Simulation summary

crystal & case & method & remark & In 3d5/2 binding energy shift relative to the substrate peak [eV] \\
\hline
bare, unpassivated amorphous InGaZnO$_4$ & surface In atom (bonded to 4 O, and to Cl of the adsorbate; 1.0 Å below the adsorbate-free surface's top heavy atom) beside intact adsorbed InCl3, θ = 0.86 nm⁻² & PBEsol ΔSCF on r²SCAN+rVV10 geometries & its lab check passed, but had no case like this; one small patch, and a learned potential made the glass & 0.09 \\